DFT results

Pb$_{2}$Sc$_{2}$S$_{3}$Po$_{2}$ (P-3m1) | rVV10 | D$_{calc}$ 6.809 g/cm³ | ⟨d$_{NN}$⟩ 2.807 Å | lattice parameter a 3.820 Å | unit-cell parameter c 19.66 Å | ⟨d⟩ from the Sc site to its 6 NNs 2.820 Å
NaLa$_{2}$O$_{3}$H (Immm) | r2SCAN | D$_{calc}$ 6.023 g/cm³ | ⟨d$_{NN}$⟩ 2.116 Å | lattice parameter a 3.709 Å | b 4.092 Å | unit-cell parameter c 12.71 Å | ⟨d⟩ from the Na site to its 4 NNs 1.950 Å
Sr$_{2}$Bi$_{2}$Se$_{7}$ (Imma) | r2SCAN | D$_{calc}$ 5.616 g/cm³ | ⟨d$_{NN}$⟩ 2.889 Å | lattice parameter a 11.03 Å | b 11.25 Å | unit-cell parameter c 10.92 Å | mean distance between the Se site and its first-shell neighbors 2.816 Å
NbPtSi (Imma) | r2SCAN | D$_{calc}$ 11.69 g/cm³ | ⟨d$_{NN}$⟩ 2.603 Å | lattice parameter a 5.046 Å | b 5.172 Å | unit-cell parameter c 6.883 Å | ⟨d⟩ from the Pt site to its 6 NNs 2.525 Å
Ba$_{4}$CuPdSi$_{6}$ (Fmm2) | PBEsol | D$_{calc}$ 4.995 g/cm³ | ⟨d$_{NN}$⟩ 2.737 Å | lattice parameter a 8.341 Å | b 9.815 Å | unit-cell parameter c 14.42 Å | ⟨d⟩ from the Pd site to its 3 NNs 2.415 Å
hcp Ar (P6$_{3}$/mmc) | HSE06+D3 | D$_{calc}$ 1.560 g/cm³; vs measured: Ar (fcc, Fm-3m): density 1.771 g/cm³ (0 K)
La3TaSe7 (Cmcm) | r2SCAN | D$_{calc}$ 6.301 g/cm³ | ⟨d$_{NN}$⟩ 2.727 Å | lattice parameter a 14.10 Å | b 8.975 Å | unit-cell parameter c 9.584 Å | mean distance between the Se site and its first-shell neighbors 2.794 Å
TaSn$_{3}$Se$_{8}$ (P-3m1) | rev-vdW-DF2 | D$_{calc}$ 6.413 g/cm³ | ⟨d$_{NN}$⟩ 2.705 Å | lattice parameter a 3.766 Å | unit-cell parameter c 24.64 Å | ⟨d⟩ from the Ta site to its 6 NNs 2.662 Å
Hf$_{3}$ZrIn$_{2}$C$_{2}$ (P-3m1), ordered, space group P-3m1, 0% unlike pairs | r2SCAN | D$_{calc}$ 10.30 g/cm³ | ⟨d$_{NN}$⟩ 2.489 Å | lattice parameter a 3.322 Å | unit-cell parameter c 29.70 Å
Ta$_{3}$Cr$_{3}$C$_{2}$N$_{4}$ (P3m1) | r2SCAN | D$_{calc}$ 10.77 g/cm³ | ⟨d$_{NN}$⟩ 2.106 Å | lattice parameter a 3.067 Å | unit-cell parameter c 14.74 Å | ⟨d⟩ from the Ta site to its 6 NNs 2.183 Å
RbKC2 (Cc) | HSE06 | D$_{calc}$ 2.208 g/cm³ | ⟨d$_{NN}$⟩ 2.131 Å | lattice parameter a 9.984 Å | b 15.61 Å | unit-cell parameter c 7.108 Å | interaxial angle β in the conventional cell 126.2 deg
Cd$_{4}$SSe$_{2}$Te (P4/mmm) | PBEsol | D$_{calc}$ 6.919 g/cm³ | ⟨d$_{NN}$⟩ 2.728 Å | lattice parameter a 4.028 Å | unit-cell parameter c 11.35 Å | ⟨d⟩ from the Cd site to its 6 NNs 2.845 Å